Simulation summary

[r²SCAN+rVV10] TmAgTe₂ (P3m1, #156) (remark: 4f levels left out): computed bandgap = 1.35 eV
[DFT (r2SCAN)] Fe₆GaSi (R3̄m, #166): computed bandgap = 0.00 eV
[DD-RSH-CAM] Al₇BN₈ (P3m1, #156): computed bandgap = 6.12 eV
[r²SCAN+U] Ba₂NiTeO₆ (R3̄m, #166): computed bandgap = 3.21 eV
[DFT (r2SCAN)] K₂Ba₃Ta₂W₂O₁₅ (P3̄m1, #164): computed bandgap = 3.67 eV
[GW (G0W0 from HSE06)] CuGaSi₂As₄ (I4̄2m, #121), start: HSE06: computed bandgap = 0.73 eV
[DFT (r2SCAN)] Sc₂SbTe (P6₃/mmc, #194): computed bandgap = 0.00 eV
[hybrid DFT (HSE06)] Ta₂Fe₂SnTe (P4̄m2, #115): computed bandgap = 1.42 eV
[G0W0 with spin-orbit coupling] chalcopyrite ZnSiSb₂: computed bandgap = 1.06 eV
[hybrid DFT (HSE06)] SnBiAsS (R3m, #160) (remark: without spin-orbit coupling): computed bandgap = 0.19 eV
[r²SCANh] La2GeP2O2 (P-4m2): computed bandgap = 0.96 eV
[DFT (r2SCAN)] PrRe₂Al₂C (P4/mmm, #123) (remark: 4f levels left out): computed bandgap = 0.00 eV